Calculated properties

Cl|Si4|CH3 with 5.5×10¹² electrons per cm² by VASP (PBE, rigid bands) => Stark shift ΔEg -1 meV